Calculated properties

| Compound | System | Method | Remark | Result |
|---|---|---|---|---|
| amorphous In-Zn oxide (In:Zn = 2:1) | In atom (bonded to 5 O; 2.84 Å from the defect) at an O vacancy (charge +2; the missing O was bonded to 3 In; nearest metals In at 2.1 Å, In at 2.5 Å, In at 2.8 Å, Zn at 3.0 Å and Zn at 3.3 Å) | r2SCAN meta-GGA | such values missed their lab check, which had only other elements; a learned potential made the glass; includes a lasting rearrangement of the glass | ¹¹⁵In quadrupole coupling C_Q (eQV_zz/h) 213 MHz; η (EFG) 0.24 |
| amorphous InGaZnO_x (In/Ga/Zn molar ratio 1/3/6) | In atom (bonded to 5 O; 3.49 Å from the defect) at interstitial H (charge -1; as H on metal; nearest metals Zn at 1.7 Å, Zn at 1.7 Å, Ga at 2.9 Å, Zn at 3.1 Å and Ga at 3.4 Å) | HSE06 on r²SCAN geometries | such values missed their lab check, which had only other elements; a learned potential made the glass; usually not the lowest form at this charge | ¹¹⁵In quadrupole coupling C_Q (eQV_zz/h) -160 MHz |
| In-Ga-O in the amorphous phase (In:Ga at. ratio 3:1) | In atom (bonded to 7 O at 2.14 to 2.40 Å), defect-free, melt-quenched sample 5 | r²SCAN with semicore states | such values missed their lab check, which had only other elements; a learned potential made the glass | ¹¹⁵In quadrupole coupling C_Q (eQV_zz/h) -209 MHz |
| amorphous In-Ga oxide (In:Ga = 1:2) | In atom (bonded to 5 O at 2.08 to 2.33 Å), defect-free, quenched sample 7 | r²SCAN with semicore states | such values missed their lab check, which had only other elements; a learned potential made the glass | ¹¹⁵In quadrupole coupling C_Q (eQV_zz/h) 337 MHz |
| amorphous InGaZnO_x (In/Ga/Zn molar ratio 3/2/1) | In atom (bonded to 5 O and 1 H; to 5 O without the defect; 1.85 Å from the defect) at interstitial H (charge -1; as H on metal; nearest metals Zn at 1.8 Å, In at 1.8 Å, In at 2.7 Å, Zn at 3.3 Å and Zn at 3.3 Å) | r2SCAN meta-GGA | such values missed their lab check, which had only other elements; a learned potential made the glass; usually not the lowest form at this charge | ¹¹⁵In quadrupole coupling C_Q (eQV_zz/h) -293 MHz; η (EFG) 0.24 |
| amorphous InGaZnO_x (In/Ga/Zn molar ratio 3/1/1) | In atom (bonded to 5 O; to 6 O without the defect; 2.43 Å from the defect) at an O vacancy (charge 0; the missing O was bonded to 3 In and 1 Zn; nearest metals In at 1.8 Å, In at 2.1 Å, Zn at 2.4 Å, In at 2.4 Å and Ga at 2.9 Å) | HSE06 on r²SCAN geometries | such values missed their lab check, which had only other elements; a learned potential made the glass | ¹¹⁵In quadrupole coupling C_Q (eQV_zz/h) -254 MHz |
| In-Zn-O in the amorphous phase (In:Zn at. ratio 1:1) | In atom (bonded to 6 O; 3.56 Å from the defect) at an O vacancy holding two H (charge +2; as one H on metal and a hydroxyl; the missing O was bonded to 3 In and 1 Zn; nearest metals Zn at 1.8 Å, In at 2.2 Å, In at 2.3 Å, In at 2.8 Å and In at 3.0 Å) | r2SCAN meta-GGA | such values missed their lab check, which had only other elements; a learned potential made the glass | ¹¹⁵In quadrupole coupling C_Q (eQV_zz/h) 235 MHz; η (EFG) 0.37 |
| amorphous InGaZnO_x (In/Ga/Zn molar ratio 2/3/1) | In atom (neighbours O at 2.12, 2.12, 2.18, 2.19, 2.22 and 2.23 Å; nearest metal Ga at 3.14 Å; 2.6 Å from the defect) at interstitial H (charge +1; as a hydroxyl; nearest metals Ga at 2.5 Å, In at 2.6 Å, In at 2.8 Å, In at 2.8 Å and In at 3.1 Å) | r2SCAN meta-GGA | such values missed their lab check, which had only other elements; a learned potential made the glass; the sign means little, as η is near 1 | ¹¹⁵In quadrupole coupling C_Q (eQV_zz/h) 83 MHz; η (EFG) 0.93 |
| amorphous In-Ga-Zn oxide (In:Ga:Zn = 10:1:1) | In atom (bonded to 5 O at 2.07 to 2.31 Å), defect-free, quenched sample 7 | r²SCAN with semicore states | such values missed their lab check, which had only other elements; a learned potential made the glass | ¹¹⁵In quadrupole coupling C_Q (eQV_zz/h) -189 MHz |
| In-Zn-O in the amorphous phase (In:Zn at. ratio 1:5) | In atom (bonded to 5 O; 2.94 Å from the defect) at an O vacancy (charge +2; the missing O was bonded to 2 In and 2 Zn; nearest metals Zn at 2.3 Å, Zn at 2.4 Å, In at 2.4 Å, In at 2.7 Å and Zn at 2.9 Å) | HSE06 on r²SCAN geometries | such values missed their lab check, which had only other elements; a learned potential made the glass | ¹¹⁵In quadrupole coupling C_Q (eQV_zz/h) 309 MHz |
| amorphous InGaZnO_x (In/Ga/Zn molar ratio 2/1/2) | In atom (bonded to 5 O; to 4 O without the defect; 2.66 Å from the defect) at interstitial H (charge +1; as a hydroxyl; nearest metals Zn at 2.4 Å, In at 2.7 Å, In at 2.7 Å, In at 2.8 Å and Zn at 2.9 Å) | HSE06 on r²SCAN geometries | such values missed their lab check, which had only other elements; a learned potential made the glass | ¹¹⁵In quadrupole coupling C_Q (eQV_zz/h) 93 MHz |
| amorphous In-Ga-Zn oxide (In:Ga:Zn = 4:1:1) | In atom (bonded to 6 O; 3.94 Å from the defect) at interstitial H (charge -1; as H on metal; nearest metals Ga at 1.6 Å, In at 2.8 Å, In at 3.1 Å, In at 3.3 Å and Ga at 3.3 Å) | HSE06 on r²SCAN geometries | such values missed their lab check, which had only other elements; a learned potential made the glass; usually not the lowest form at this charge | ¹¹⁵In quadrupole coupling C_Q (eQV_zz/h) -171 MHz |
| In-Ga-O in the amorphous phase (In:Ga at. ratio 1:5) | In atom (bonded to 5 O; to 6 O without the defect; 2.18 Å from the defect) at an O vacancy (charge +2; the missing O was bonded to 1 In and 2 Ga; nearest metals Ga at 1.9 Å, In at 2.2 Å, Ga at 2.3 Å, Ga at 3.2 Å and Ga at 3.3 Å) | r2SCAN meta-GGA | such values missed their lab check, which had only other elements; a learned potential made the glass | ¹¹⁵In quadrupole coupling C_Q (eQV_zz/h) -138 MHz; η (EFG) 0.87 |
| In-Zn-O in the amorphous phase (In:Zn at. ratio 5:1) | In atom (with a share of the trapped electrons; neighbours O at 2.18, 2.25, 2.28, 2.30 and 2.41 Å; nearest metal In at 3.14 Å; 1.65 Å from the defect) at an O vacancy (charge 0; the missing O was bonded to 3 In; nearest metals In at 1.7 Å, In at 1.8 Å, In at 2.1 Å, In at 3.5 Å and In at 3.8 Å) | HSE06 on r²SCAN geometries | such values missed their lab check, which had only other elements; a learned potential made the glass; it may ionize in a larger cell | ¹¹⁵In quadrupole coupling C_Q (eQV_zz/h) 131 MHz; η (EFG) 0.24 |
| amorphous InGaZnO_x (In/Ga/Zn molar ratio 3/1/2) | In atom (bonded to 6 O; to 5 O without the defect; 3.99 Å from the defect) at an O vacancy holding two H (charge 0; as two H on metals; the missing O was bonded to 4 In; nearest metals In at 2.1 Å, In at 2.2 Å, In at 2.5 Å, In at 2.5 Å and Ga at 3.6 Å) | LAK on r²SCAN geometries | such values missed their lab check, which had only other elements; a learned potential made the glass | ¹¹⁵In quadrupole coupling C_Q (eQV_zz/h) -372 MHz |
| amorphous InGaZnO_x (In/Ga/Zn molar ratio 2/1/3) | In atom (bonded to 6 O at 2.06 to 2.47 Å), defect-free, melt-quenched sample 6 | LAK on r²SCAN geometries | such values missed their lab check, which had only other elements; a learned potential made the glass; the sign means little, as η is near 1 | ¹¹⁵In quadrupole coupling C_Q (eQV_zz/h) 357 MHz |
| amorphous InGaZnO4 of low density (5.24 g/cm³) | In atom (neighbours O at 2.13, 2.15, 2.16 and 2.32 Å; H at 1.75 Å; nearest metal Ga at 3.00 Å; 1.75 Å from the defect) at an O vacancy holding one H (charge -1; as H on metal; the missing O was bonded to 1 In, 1 Ga and 1 Zn; nearest metals Ga at 1.5 Å, Zn at 1.7 Å, In at 2.3 Å, Zn at 3.0 Å and Zn at 3.3 Å) | r2SCAN meta-GGA | such values missed their lab check, which had only other elements; a learned potential made the glass; it may ionize in a larger cell; metals trap two of the electrons, and in HSE06 such forms are almost never as stable as charge +1 | ¹¹⁵In quadrupole coupling C_Q (eQV_zz/h) -213 MHz; η (EFG) 0.41 |
| In-Ga-O in the amorphous phase (In:Ga at. ratio 2:1) | In atom (neighbours O at 2.10, 2.11, 2.17, 2.43, 2.44 and 2.55 Å; H at 1.96 Å; nearest metal Ga at 3.20 Å; 1.96 Å from the defect) at interstitial H (charge -1; as H on metal; nearest metals In at 2.0 Å, In at 2.0 Å, Ga at 3.0 Å, Ga at 3.2 Å and In at 3.5 Å) | HSE06 on r²SCAN geometries | such values missed their lab check, which had only other elements; a learned potential made the glass; usually not the lowest form at this charge; includes a lasting rearrangement of the glass; the sign means little, as η is near 1 | ¹¹⁵In quadrupole coupling C_Q (eQV_zz/h) -237 MHz; η (EFG) 0.89 |
| In-Ga-O in the amorphous phase (In:Ga at. ratio 1:1) | In atom (bonded to 5 O and 1 H; to 6 O without the defect; 2.14 Å from the defect) at an O vacancy holding one H (charge -1; as H on metal; the missing O was bonded to 3 In and 1 Ga; nearest metals Ga at 1.5 Å, In at 2.4 Å, In at 2.4 Å, In at 2.5 Å and Ga at 3.6 Å) | HSE06 on r²SCAN geometries | such values missed their lab check, which had only other elements; a learned potential made the glass; it may ionize in a larger cell; metals trap two of the electrons, and in HSE06 such forms are almost never as stable as charge +1 | ¹¹⁵In quadrupole coupling C_Q (eQV_zz/h) -489 MHz |
| In2O3 with an amorphous structure | In atom (bonded to 5 O at 2.05 to 2.17 Å), defect-free, melt-quenched sample 6 | r²SCAN with semicore states | such values missed their lab check, which had only other elements; a learned potential made the glass | ¹¹⁵In quadrupole coupling C_Q (eQV_zz/h) -235 MHz |
| amorphous InGaZnO_x (In/Ga/Zn molar ratio 2/1/1) | In atom (bonded to 7 O; 3.93 Å from the defect) at an O vacancy (charge 0; the missing O was bonded to 3 In and 1 Zn; nearest metals In at 1.8 Å, Zn at 2.1 Å, In at 2.3 Å, In at 2.3 Å and Ga at 3.3 Å) | HSE06 on r²SCAN geometries | such values missed their lab check, which had only other elements; a learned potential made the glass; the sign means little, as η is near 1 | ¹¹⁵In quadrupole coupling C_Q (eQV_zz/h) 256 MHz |
| amorphous In-Zn oxide (In:Zn = 1:2) | In atom (bonded to 4 O at 2.05 to 2.10 Å), defect-free, quenched sample 5 | r²SCAN with semicore states | such values missed their lab check, which had only other elements; a learned potential made the glass | ¹¹⁵In quadrupole coupling C_Q (eQV_zz/h) -224 MHz |
| In-Zn-O in the amorphous phase (In:Zn at. ratio 1:3) | In atom (bonded to 5 O; 2.69 Å from the defect) (the higher in coupling of 2 such) at interstitial H (charge +1; as a hydroxyl; nearest metals Zn at 2.4 Å, Zn at 2.5 Å, In at 2.6 Å, In at 2.7 Å and In at 2.7 Å) | r2SCAN meta-GGA | such values missed their lab check, which had only other elements; a learned potential made the glass | ¹¹⁵In quadrupole coupling C_Q (eQV_zz/h) 184 MHz; η (EFG) 0.75 |
| amorphous InGaZnO_x (In/Ga/Zn molar ratio 5/1/6) | In atom (with a share of the trapped electrons; neighbours O at 2.11, 2.12 and 2.20 Å; nearest metal Zn at 3.06 Å; 1.71 Å from the defect) at an O vacancy with one H 2.7 Å away (charge -1; as H on metal; the missing O was bonded to 2 In and 2 Zn; the metals nearest to the vacant site are In at 1.7 Å, Zn at 1.9 Å, In at 2.0 Å, Zn at 2.7 Å and Ga at 3.6 Å) | r2SCAN meta-GGA | such values missed their lab check, which had only other elements; a learned potential made the glass; it may ionize in a larger cell; metals trap two of the electrons, and in HSE06 such forms are almost never as stable as charge +1 | ¹¹⁵In quadrupole coupling C_Q (eQV_zz/h) -338 MHz; η (EFG) 0.36 |